Formula, Case, Method, Nearest-neighbor F-Mo distance (shortest) [Å], Q_Bader of solute F [e], "Δδn (normal expansion, relative to clean GB) [Å]"
F at the Σ3 [1-10] symmetric tilt grain boundary with (111) boundary plane in bcc Mo, "interstitial, 2.91 solute atoms/nm²", DFT (r2SCAN), 2.22, -0.82, 0.21